{"compound": "La2TaRh3Ge4", "space_group": "P-4m2", "method": "r²SCAN", "interband ε2 (3 eV)": 11, "interband ε2 (5 eV)": 9.0}
{"compound": "SnAu2Rb2", "space_group": "#15", "method": "r²SCAN", "interband ε2 (0.5 eV)": 27, "interband ε2 (0.75 eV)": 32, "interband ε2 (1 eV)": 25, "interband ε2 (1.25 eV)": 21, "interband ε2 (1.5 eV)": 15, "interband ε2 (2 eV)": 13}
{"compound": "MoSc3C3", "space_group": "#63", "method": "r²SCAN", "interband ε2 (0.5 eV)": 20, "interband ε2 (0.75 eV)": 16, "interband ε2 (1 eV)": 16, "interband ε2 (1.25 eV)": 17, "interband ε2 (1.5 eV)": 15, "interband ε2 (2 eV)": 13}
{"compound": "Al4ZnPd3Ca2", "space_group": "#115", "method": "r²SCAN", "interband ε2 (0.5 eV)": 119, "interband ε2 (0.75 eV)": 53, "interband ε2 (1 eV)": 37, "interband ε2 (1.25 eV)": 24, "interband ε2 (1.5 eV)": 16, "interband ε2 (2 eV)": 10}